cubic BaCaNb<sub>2</sub>O<sub>6</sub> (Fm-3m) by vdW-DF-cx → V/N 13 A^3/atom
orthorhombic YSc<sub>2</sub>In<sub>2</sub>N<sub>5</sub> (Immm), ε<sub>biax</sub> = +1% in the (100) plane by PBEsol → V/N 13 A^3/atom